First-principles data

[r2SCAN+rVV10//rev-vdW-DF2] dissociation of adsorbed HCOOH into adsorbed COOH and H on CH2CHCH2-precovered Ru(0001) (2.9 CH2CHCH2 per nm²), 1.02 nm² of surface per periodic cell (remark: not checked against measurements): reaction energy (each species adsorbed separately) = -1.00 eV
[r2SCAN+rVV10//rev-vdW-DF2] surface decomposition of CH3CC* to CH2CC* + H* on the Al termination of NiAl(100) (remark: not checked against measurements): reaction energy (each species adsorbed separately) = -0.38 eV
[RPBE//r2SCAN+rVV10] otherwise clean GaAs(001)-β2(2×4) surface, reaction H2(g) + CH3* → H* + CH4(g) (exchange with a surface group; the molecule's H atom bonds to the surface group's C atom, and the rest of the molecule stays on the surface) at a surface Ga atom at the trench's edge, with an H-terminated As neighbour, 2.55 nm² supercell (remark: not checked against measurements): reaction energy (from the separated reactants to the separated products) = 0.02 eV, reaction energy (from the separated reactants to the separated products, at the best site found) = -0.44 eV, reaction energy (from the separated reactants to the adsorbed products, before desorption) = 0.14 eV, desorption energy of the gaseous product = -0.12 eV
[optB88-vdW//rev-vdW-DF2] NH3* + F* → NH2* + HF* reaction on the tetragonal polymorph of MoSi2, (110) surface, Mo/Si-terminated (remark: not checked against measurements): reaction energy (each species adsorbed separately) = 1.06 eV
[rev-vdW-DF2//r2SCAN+rVV10] Ge(001)-(2×1)-H surface, reaction Cl(g) + H* → HCl(g) (abstraction by a radical) at a surface Ge atom, cell cross-section 2.56 nm² parallel to the surface (remark: not checked against measurements; the path is probably at a poor site): reaction energy (from the separated reactants to the separated products) = -1.54 eV, reaction energy (from the separated reactants to the adsorbed products, before desorption) = -1.76 eV, desorption energy of the gaseous product = 0.21 eV
[optB88-vdW//rev-vdW-DF2] the reaction IrO(acac)* → IrO* + acac* on Ir(100), acac: acetylacetonate (remark: this method puts whole depositions too far uphill): reaction energy (each species adsorbed separately) = -1.03 eV
[PBE0-D3(BJ) on r2SCAN+rVV10 geometries] amorphous La2Hf2O7, reaction La-O + NH3 → La-NH2 + H-O of one molecule with one La-O bond, at one 2.55 Å bond picked as typical, with the attacked La bonded to 8 O, and the leaving O to 1 Hf and 3 La at angles of 101°, 111° and 115° to the bond (remark: the same calculation in r2SCAN+rVV10 missed its lab check on reaction energies; a learned potential made the glass; other bonds change too; the search is unsure in glasses with a metal; the attacked bond doesn't fully break; includes a lasting rearrangement of the glass): reaction energy (from the free gas and the empty glass, negative if favourable) = 1.05 eV
[optB88-vdW//rev-vdW-DF2] surface dissociation step SiF2I* + * → SiF2* + I* on Co/Si-terminated CoSi2(110) (remark: not checked against measurements): reaction energy (each species adsorbed separately) = 0.10 eV
[r2SCAN+rVV10//rev-vdW-DF2] reaction Hf(CH3O)(MeCp)2(NH2)* → Hf(CH3O)(MeCp)2* + NH2* on Hf/N-terminated HfN(100) (remark: this method puts whole depositions too far uphill): reaction energy (each species adsorbed separately) = 0.45 eV
[r2SCAN+rVV10//rev-vdW-DF2] I abstraction from adsorbed SiIOCH(CH2N(CH3)2)(CH3), giving SiOCH(CH2N(CH3)2)(CH3)* and I*, on Ni/Si-terminated NiSi(010) (axes b < a < c) (remark: not checked against measurements): reaction energy (each species adsorbed separately) = -0.15 eV
[RPBE//rev-vdW-DF2] decomposition CHCHCHCHCCHCH* → CHCHCHCHC* + C2H2* on CuAl(001) in its η2 phase (Al/Cu-terminated, axes b < c < a) (remark: not checked against measurements): reaction energy (each species adsorbed separately) = 0.11 eV
[PBE0-D3(BJ) on r2SCAN+rVV10 geometries] a-Si:H with 10 at.% H (H12Si108 model), reaction Si-Si + HBr → Si-Br + H-Si of one molecule with one Si-Si bond, for one 2.31 Å bond taken as typical, between an attacked Si with 4 Si nearest neighbours and a leaving Si with 4, at 100°, 103° and 109° to the bond (remark: the same calculation in r2SCAN+rVV10 missed its lab check on reaction energies; a learned potential made the glass; other bonds change too; some cells of the glass have a lower form; the molecule splits at another bond first; the attacked bond doesn't fully break): reaction energy (from the free gas and the empty glass, negative if favourable) = 1.75 eV
[rev-vdW-DF2 on r2SCAN+rVV10 geometries] amorphous phase of Al2SiO5, reaction Al-O + NH3 → Al-NH2 + H-O of one molecule with one Al-O bond, search over bonds of this kind, lowest result (remark: the same calculation in r2SCAN+rVV10 missed its lab check on reaction energies; a learned potential made the glass; the search is unsure in glasses with a metal; the attacked bond doesn't fully break): reaction energy (from the free gas and the empty glass, negative if favourable) = -1.05 eV
[rev-vdW-DF2//r2SCAN+rVV10] otherwise hydrogen-covered germanium (001)-(2×1) surface, reaction Si2H5* + H* → SiH2* + SiH4(g) (elimination from an adsorbed fragment; the group's SiH3 leaves with the other site's H, and its Si atom bonds to that site) at the two atoms of one dimer (Ge-Si2H5 and Ge-H), cell cross-section 2.56 nm² parallel to the surface (remark: not checked against measurements): reaction energy (to the separated products) = 1.10 eV, reaction energy (to the adsorbed products, before desorption) = 0.88 eV, desorption energy of the gaseous product = 0.22 eV
[RPBE//rev-vdW-DF2] the reaction SiH3Br* → SiH2Br* + H* on Si/Ti-terminated C54-TiSi2(131) (axes a < b < c) (remark: not checked against measurements): reaction energy (each species adsorbed separately) = -0.26 eV
[HSE06-D3(BJ)//r2SCAN+rVV10] amorphous SiO2 with 4.1 OH per nm², reaction O-H* + (O)2Zr(NEtMe)2* → (O)3Zr(NEtMe)* + HNEtMe (later ligand exchange; following O-H* + Zr(NEtMe)4 → O-Zr(NEtMe)3* + HNEtMe and then O-H* + O-Zr(NEtMe)3* → (O)2Zr(NEtMe)2* + HNEtMe; the grafted Zr is bonded to two O of the surface), 1.45 nm² cell (remark: not checked against measurements; one patch of a glass that a learned potential made): reaction energy (to the separated products, at the best site found) = 0.28 eV